DFT results

| formula | symmetry | case | theory | remark | result |
|---|---|---|---|---|---|
| ordered Sc0.125Al0.875N | Cm | point defect Pd(Sc), alloy with an ordered atomic arrangement | r2SCAN | the spin is unsure | unpaired electron count at charge -3 0.0; Pd site-projected magnetic moment inside the PAW augmentation sphere, defect charge +2 0.37 μB; Pd site-projected magnetic moment inside the PAW augmentation sphere, defect charge +1 0.80 μB; Pd site-projected magnetic moment inside the PAW augmentation sphere, defect charge 0 1.33 μB; Pd site-projected magnetic moment inside the PAW augmentation sphere, defect charge -1 1.05 μB; Pd site-projected magnetic moment inside the PAW augmentation sphere, defect charge -2 0.57 μB |
| the reaction cyclo[C(CH2O)CHCHCHCH]* → cyclo[C(CHO)CHCHCHCH]* + H* on Ir(100) | - | - | rev-vdW-DF2 | not checked against measurements | Δ_rE for separately adsorbed species -0.05 eV |
| a-In–Ga–Zn–O with cation ratio In:Ga:Zn = 1:3:6 | - | O atom (bonded to 1 Ga and 2 Zn; to 1 Ga and 3 Zn without the defect; 2.10 Å from the defect) at an O vacancy (charge +2; the missing O was bonded to 1 Ga and 2 Zn; nearest metals Zn at 2.3 Å, Zn at 2.4 Å, Zn at 2.9 Å, Ga at 3.0 Å and Ga at 3.1 Å) | LAK on r2SCAN geometries | such values missed their lab check; a learned potential made the glass; includes a lasting rearrangement of the glass | ¹⁷O QCC (C_Q) -4.62 MHz |
| cluster of 5 Sn atoms on the bare ZrN(100) surface | - | lowest-energy isomer identified, without surface reaction | PBEsol | the same calculation in r2SCAN+rVV10 missed its lab check | energy released per atom when isolated adatoms aggregate into the cluster (positive if exothermic) -0.03 eV; dissociation energy for loss of one atom as an isolated adatom -0.10 eV; fragmentation energy into adsorbed clusters of 3 and 2 atoms -0.20 eV |
| layered hexagonal (held flat) AlN with Mg on 8.33% of the cation sites and Ti on 8.33% of the cation sites | - | clamped to the wurtzite phase's (0001) plane at -2% biaxial strain, one quasi-random Al40Mg4Ti4N48 cell | r2SCAN+rVV10 | not checked against measurements | relative energy (wurtzite film = 0) 477.6 meV per formula unit |
| hydroxylated (-111) face of monoclinic-phase ZrO2 with bridge-bonded OH at an areal density of 4.5 nm⁻² | - | band of the Zr-O stretch of OH bonded to Zr (one mode per cell) at the reacting site after the step O-HfCl3* + H2O → O-HfCl2(OH)* + HCl (earlier: HfCl4 binds at O-H and loses Cl as HCl), 1.3 nm² supercell | PBEsol | the product may have lower forms | mean length of the bonds involved in the stretch 2.075 Å |
| hydroxylated alpha-phase Al2O3 (0001) with 15.3 × 10¹⁴ bridging OH groups per cm² | - | C atom (bonded to H, 2 C and Mg; one of 2 alike) of intact adsorbed Mg(EtCp)2, surface concentration Γ = 0.73 nm⁻² | r2SCAN ΔSCF on r2SCAN+rVV10 geometries | its lab check passed, but had no case like this; partly dissociated, with a bond stretched by over 18% | C 1s BE (vs. E_vac of the adsorbate-free surface, one-point calibration to experiment) 286.46 eV |
| amorphous In-Ga-Zn oxide (In:Ga:Zn = 1:4:1) | - | O atom (bonded to 1 In and 2 Ga; 3.49 Å from the defect) at an O vacancy (charge 0; the missing O was bonded to 3 Ga; nearest metals Ga at 1.4 Å, Ga at 1.7 Å, Ga at 2.4 Å, Ga at 3.5 Å and In at 3.6 Å) | r2SCAN | not checked against measurements; a learned potential made the glass; with the core hole its sign may differ | initial-state chemical shift of the O 1s binding energy from its mean in the defect-free film 0.07 eV; initial-state O 1s core-level shift (CLS) from the same atom's binding energy in the pristine structure 0.01 eV |